Simulation summary

Crystal  Space group  System  Theory  Remark  Result
corundum-type In2O3  R-3c  P substituting for In, 1 in 16  PBEsol  -  substitution energy 1.61 eV
ordered Sn0.5Ge0.5Se  -  v(Ge)^0 (site 1 of 2) in a sheet, 32-atom cell, from the pure elements  vdW-DF-cx  doubtful: it includes the strain energy of another functional's geometry  formation energy 1.15 eV
MgRuNiAl  F-43m  (110) surface, 16.8 Å film  r²SCAN+rVV10  -  work function 4.46 eV
orthorhombic ordered Ga0.25Al0.75P0.5As0.5  No. 35  v(P)^0, 32-atom cell  WC  doubtful  net spin moment of the cell 0.323 μB; largest spin moment on one atom 0.043 μB
MgCdCoAs2O8  P1  -  HSE06  doubtful: it includes the strain energy of another functional's geometry  energy of mixing from Mg2CoAs2O8 and Cd2CoAs2O8 in the P-1 structure -2.306 meV/atom
CsScS2  R3m  (11-20) surface, 13.4 Å film  LDA  doubtful: it includes the strain energy of another functional's geometry  surface energy 0.53 J/m²
BaAgBiS3  P21/m  -  HLE17  doubtful  hole mass (harmonic mean over directions) 1.821 m_e
Zr4NiZn3  P4/mmm  (110) surface, 11.5 Å film  PBEsol  -  density of states within about 0.2 eV of the Fermi level 1.060 states/eV per atom
vacancy-ordered double perovskite Rb2ZrCl6  Fm-3m  -  r2SCAN  -  formation energy -2.27 eV per atom
trigonal Ru9Ir5  No. 156  Cu(Ir) (site 2 of 5), 20% Cu  r²SCAN+D3(BJ)+SOC  -  density of states within about 0.4 eV of the Fermi level 0.821 states/eV per atom
orthorhombic AgCu2Al  No. 59  -  GAM  -  density of states within about 0.2 eV of the Fermi level 0.326 states/eV per atom
monoclinic ordered Cd0.5Zn0.5Se  No. 5  -  r2SCAN  -  lattice constant a 5.881 Å; lattice constant b 17.78 Å; lattice constant c 5.883 Å